First-principles data

P in place of one Ru atom 3.9 Å below the stepped Ru(10-15) surface / r²SCAN+rVV10 on rescaled rev-vdW-DF2 geometries (remark: the same calculation in rev-vdW-DF2 missed its lab check on pure metals) / substitution energy E_sub with PH3 gas minus 3/2 H2 as the P reservoir and solid Ru as the Ru reservoir 0.36 eV
amorphous Si2N2O with 1.7 NH2, 3.4 OH and 3.4 NH per nm², reaction N-H* + Hf(NEtMe)4 → N-Hf(NEtMe)3* + HNEtMe (Hf(NEtMe)4 = tetrakis(ethylmethylamido)hafnium), 1.18 nm² cell, gas at 10 Pa / transition-state theory on rev-vdW-DF2//r²SCAN+rVV10 (remark: this method missed its lab check on sticking probabilities; crowded by its periodic images; its edge-sharing tetrahedra may be unusually reactive; one patch of a glass that a learned potential made; the slab has a lower form; with estimated vibrations) / log10 of the net turnover frequency in s⁻¹ at 150 °C, neglecting competing reactions -1.9 / log10 of the net turnover frequency in s⁻¹ at 250 °C, neglecting competing reactions -3.4 / log10 of the net turnover frequency in s⁻¹ at 350 °C, neglecting competing reactions -4.5 / log10 of the net turnover frequency in s⁻¹ at 450 °C, neglecting competing reactions -5.2
SiCl3N(CH3)2 adsorbed on Si-terminated MnP-type RhSi(011) (axes b < a < c) / rev-vdW-DF2 (remark: this method missed its lab check on binding energies) / adsorption Gibbs free energy ΔG_ads(T, p) at T = 200 °C and p = 10 Pa, harmonic approximation 0.45 eV / adsorption Gibbs free energy ΔG_ads(T, p) at T = 300 °C and p = 10 Pa, harmonic approximation 0.74 eV / adsorption Gibbs free energy ΔG_ads(T, p) at T = 400 °C and p = 10 Pa, harmonic approximation 1.03 eV
a-InGaZnO4 cooled at a rate of 3 × 10¹² K/s, O atom (neighbours In at 2.05 Å (which has 6 O), In at 2.06 Å (6 O), In at 2.34 Å (6 O)), quenched structure 4, no defects, broadening of 1 eV, energy axis shifted so the ZnO peak matches experiment / LAK with a full core hole on r²SCAN geometries (remark: such values missed their lab check; a learned potential made the glass) / onset energy of the oxygen K-edge NEXAFS spectrum at the 0.25 Mb level 531.23 eV / centroid energy of the O K-edge absorption spectrum between 528 and 548 eV 538.07 eV / oxygen K-edge absorption peak energy (1st of 3 peaks) 532.8 eV / O K-edge NEXAFS peak energy (2nd peak out of 3) 536.4 eV / oxygen K-edge NEXAFS peak position (3rd peak out of 3) 541.9 eV